Simulation summary

1. ferroelectric orthorhombic hafnium dioxide, titanium at the hafnium position, charge -2, spin 1, about C1 symmetry, nucleus: Ti with 7 O at 2.15 to 2.40 Å, part of the defect and with the most spin: DD-PBE0 on HSE06 geometries (remark: transition-metal guests' couplings missed their lab check; much of the isotropic part may be the PAW potential's error; the electron may be partly the host's own; the orbital term is left out, and may be large) isotropic ⁴⁷Ti hyperfine coupling a 40.5 MHz
2. antiferrodistortive strontium titanium oxide, ruthenium at the titanium position, charge 0, spin 1, about C1 symmetry, nucleus: Ti with 6 O at 1.87 to 2.04 Å, 3.92 Å from the atom with the most spin: PBEsol on HSE06 geometries (remark: hardly checked against measurements for such a metal; some of the distortion may be the host's own) isotropic ⁴⁷Ti hyperfine coupling a 1.06 MHz, axial ⁴⁷Ti hyperfine coupling b (A∥ = a + 2b) -0.10 MHz
3. rutile titania, platinum at the titanium position, charge -1, spin 1/2, about D2h symmetry, nucleus: Ti with 6 O at 1.91 to 2.01 Å, 2.95 Å from the atom with the most spin, mean of 2 alike: r2SCAN on HSE06 geometries (remark: hardly checked against measurements for such a metal; much of the isotropic part may be the PAW potential's error; the orbital term is left out, and may be large; in a test radical the isotropic part was over 25% off the all-electron value) isotropic ⁴⁷Ti hyperfine coupling a 0.44 MHz